DFT results

ZrN (zirconium nitride) (space group No. 225) ((100) equi-biaxial tensile straining with free Poisson relaxation perpendicular to the plane) was studied in r2SCAN meta-GGA, where its stiffness of the softest long-wavelength acoustic mode at 8% biaxial strain equals 68.6 GPa.
CaO (calcium oxide) (space group No. 225) (shear plane (110), shear direction [1-10], remaining stresses zero) was studied in r2SCAN meta-GGA, where its effective elastic constant of the slowest sound wave at shear strain γ = 7% equals 66.5 GPa and its effective elastic constant of the slowest sound wave at shear strain γ = 10.5% equals 55.2 GPa.
PtAl2 (platinum dialuminide) (space group No. 225) (fluorite-type, (001)[110] shear at a fixed pressure of 8 GPa, other stresses relaxed, stresses and strains counted from the 8 GPa hydrostatic state) was studied in r2SCAN meta-GGA, where its effective elastic constant of the slowest sound wave at shear strain γ = 7% equals 16.8 GPa.
NbAl3 (niobium trialuminide) (space group No. 139) (D0₂₂ structure, compressive loading in the [100] direction, remaining stresses relaxed) was studied in r2SCAN meta-GGA (remark: past the first instability in r2SCAN), where its lowest elastic wave modulus when strained 12% in compression equals 21.6 GPa.
Within r2SCAN meta-GGA, CdTe (space group F-43m) (in hydrostatic tension) (remark: past the first instability in r2SCAN) is found to have a stiffness of the softest long-wavelength acoustic mode at 12% mean linear strain of -2.8 GPa.
CeO2 (ceria) (space group No. 225) (fluorite, sheared on the (001) plane in the [100] direction, all other stresses relaxed to zero) was studied in r2SCAN meta-GGA (remark: past the first instability in r2SCAN), where its effective elastic constant of the slowest sound wave at shear strain γ = 28% equals 10.9 GPa, its effective elastic constant of the slowest sound wave at shear strain γ = 31.5% equals 1.2 GPa, its effective elastic constant of the slowest sound wave at shear strain γ = 35% equals -8.6 GPa and its effective elastic constant of the slowest sound wave at shear strain γ = 38.5% equals -18.9 GPa.
Ni3Sn4 (space group No. 12) (Ni3Sn4-type structure, axes b < c < a, β = 105°, in shear on (100) along [010], other stresses relaxed) was studied in r2SCAN meta-GGA, where its effective elastic constant of the slowest sound wave at shear strain γ = 24.5% equals 2.1 GPa.